First-principles data

Calculations on tetragonal In2NiCu [P4/mmm] with DFT-PBEsol yield a lowest Γ-point phonon frequency excluding acoustic modes (imaginary reported as negative) of 95.10 cm⁻¹. Calculations on monoclinic Nb6C3N2 [C2/m] with DFT-PBEsol yield a lowest Γ-point phonon frequency excluding acoustic modes (imaginary reported as negative) of 159.9 cm⁻¹, a λ_e-ph of 0.634 and a 300 K electron mean free path of 4.212 nm. Calculations on AuPbAs [R3m] with DFT-r2SCAN (remark: doubtful) yield a ⟨ε_∞⟩ of 14.43 and a static refractive index n(0) averaged over directions of 3.798. Calculations on Ca2PdNiZn [Imm2] (+3% biaxial strain in the (001) plane) with vdW-DF3-opt1 yield an average DOS within approximately ±0.2 eV of the Fermi level of 0.480 states/eV per atom, an E_strain of 9.946 meV per atom and an average in-plane stress (σ_xx + σ_yy)/2 (tensile > 0) of 2.979 GPa. With DFT (LDA), we obtain for L12 Mn3Pt [Pm-3m] (+1.2% uniaxial strain along [110]) a net magnetization of 2.59 Bohr magnetons per atom. With DFT-r2SCAN, we obtain for rhombohedral Ga2Al5As2Sb5 [R3m] (ε = +2.4% along [0001], all other strain components zero) an E_strain of 5.804 meV per atom and a uniaxial stress (tension positive) of 2.783 GPa. With PET-MAD-S 1.6 (machine-learned potential), we obtain for tetragonal In2Ga3AlAs6 [P-4m2] a V/N of 24.6 Å³ per atom. Calculations on trigonal In2Al4P5Sb [P3m1] with PET-OMAD-S (machine-learned potential) yield an elastic stiffness c44 of 28.79 GPa, a Poisson's ratio (Hill) of 0.298, an empirically estimated Vickers hardness of 4.923 GPa, an aggregate compressional wave velocity V_P of 5.581 km s⁻¹, an aggregate shear-wave velocity V_S of 2.993 km s⁻¹ and a Debye temperature from elastic constants of 348.1 K.